DFT results

Crystal	Symmetry	System	Method	Remark	Result
amorphous oxide with a metal composition of In:Ga:Zn = 2:1:3	-	O atom (bonded to 2 In and 2 Zn; 2.65 Å from the defect) at an O vacancy (charge +2; the missing O was bonded to 1 In, 1 Ga and 2 Zn; nearest metals Zn at 2.1 Å, Zn at 2.2 Å, In at 2.4 Å, Ga at 2.5 Å and In at 3.0 Å)	DFT (r2SCAN)	not checked against measurements; a learned potential made the glass; without the cell's charged background, about 0.2 eV higher per unit of positive charge; with the core hole its sign may differ	initial-state O 1s binding-energy shift (relative to its element's mean in the defect-free film) -0.21 eV; initial-state O 1s binding-energy shift (relative to the same atom without the defect) 0.27 eV
Lu3Ge4	Cmcm, orthorhombic	r2SCAN-optimized geometry with lattice parameters a < b < c	r2SCAN + spin-orbit coupling + Boltzmann transport with a constant mean free path	the same calculation in r2SCAN missed its lab check	ordinary weak-field Hall coefficient at 295 K (negative if electron-like) (field along a) 1.50 ×10⁻¹⁰ m³/C; ordinary weak-field Hall coefficient at 295 K (negative if electron-like) (field along b) 10.5 ×10⁻¹⁰ m³/C; ordinary weak-field Hall coefficient at 295 K (negative if electron-like) (field along c) 6.07 ×10⁻¹⁰ m³/C; ordinary weak-field Hall coefficient at 295 K (negative if electron-like) (averaged over directions) 6.02 ×10⁻¹⁰ m³/C
gaseous SiFClBrI	-	name: bromochlorofluoroiodosilane	binary-encounter-Bethe (BEB) theory on Hartree-Fock orbitals with an ωB97M-V threshold	not checked against measurements	peak total electron-impact ionization cross section 14.4 Å²; electron energy at the peak of the ionization cross section 68 eV
α-gallium nitride	-	P-F pair (P_N–F_i), ground-state configuration in each charge state	DD-r2SCAN	not checked against measurements	lowest principal value of the elastic dipole (positive if it expands the crystal) (charge +3, Fermi level at the valence band top) 19.7 eV; middle principal value of the elastic dipole (positive if it expands the crystal) (charge +3, Fermi level at the valence band top) 34.0 eV; highest principal value of the elastic dipole (positive if it expands the crystal) (charge +3, Fermi level at the valence band top) 47.0 eV
gas-phase reaction Hf(MeCp)2Me(OMe) + NH3 → Hf(MeCp)2Me(NH2) + MeOH	-	-	ωB97M(2)//PBE0-D3(BJ)	not checked against measurements	reaction enthalpy at 298 K 61.9 kJ/mol
amorphous oxide with a metal composition of In:Ga:Zn = 1:3:2	-	O atom (neighbours Ga at 1.85 Å (which has 4 O), Ga at 1.87 Å (4 O), Zn at 2.02 Å (4 O)), quenched sample #1, defects: none, rearranged to lower energy, broadening: 1 eV, energy calibration: measured ZnO peak	LAK with a full core hole on r2SCAN geometries	not checked against measurements; a learned potential made the glass	peak cross-section of the O K-edge absorption (1st of 2 peaks) 1.45 Mb; peak cross-section of the O K-edge absorption (2nd of 2 peaks) 0.40 Mb
Si(100)-(2×1):Cl with Cl–Si–Si–Cl dimers	-	surface Si atom (bonded to 3 Si, and to Si of the adsorbate; 1.8 Å below the adsorbate-free surface's top heavy atom) beside reacted Si2H6 (split into ClH3Si (with Cl from the slab, with no bond to the surface) and SiH3 (on Si)), at a coverage of 0.85/nm²	PBEsol ΔSCF on r2SCAN+rVV10 geometries	its lab check passed, but had no case like this; other products may be lower	core-level Si 2p3/2 binding energy (from the vacuum level of the adsorbate-free surface, calibrated to one measured line) 105.00 eV; core-level Si 2p3/2 binding-energy shift (relative to the substrate's own line) -0.01 eV
tetragonal BaTiO3	P4mm	interstitial P	r2SCAN with HSE06 band edges	the perfect host is probably unstable at 0 K; a lower state may be missing; a charge may not be stable; the host's gap is unsure	transition level above valence band (+3/-1) 3.27 eV; transition level below conduction band (+3/-1) 0.04 eV